| crystal | case | theory | remark | initial-state component of the O 1s binding-energy shift with respect to O bonded to one other O in the free O<sub>3</sub> molecule [eV] |
|---|---|---|---|---|
| silanol-terminated SiO<sub>2</sub> (α-cristobalite, (101) face) with 4.9 single ≡Si–OH sites per nm² | O atom (in C6H18N3O3Zr; bonded to H and O; donating an H bond to O) of the adsorbed product of the step O-Zr(NMe2)3* + O3 → O-Zr(NMe2)2(NMeCH2-OOOH)* (earlier: Zr(NMe2)4 binds at O-H and loses NMe2 as HNMe2), coverage 0.61 × 10¹⁴ cm⁻² | r²SCAN ΔSCF on r²SCAN+rVV10 geometries | not checked against measurements; the product may have lower forms | -1.02 |